r²SCAN+rVV10 run on α-cristobalite SiO2(101) with 4.9 single silanols per nm², band of the symmetric Hf-O stretch of O bonded to C and Hf (mixed with the O-C stretch of CH3 bonded to O; one mode per cell) at the reacting site after the step O-Hf(OMe)3* + H2S → O-Hf(OMe)2(SH)* + MeOH (earlier: Hf(OMe)4 monomer binds at O-H and loses OMe as MeOH), 1.6 nm² cell (remark: the product may have lower forms) finished: average length of the bonds undergoing the stretching vibration = 1.918 Å, longitudinal Cartesian force constant between the bonded atoms = 23.5 eV/Å²